tetragonal Ge₂LaNiRu (100) [I4̄m2], 8.1 Å film by SOGGA (remark: doubtful: it includes the strain energy of another functional's geometry) → surface energy γ 1.67 J/m2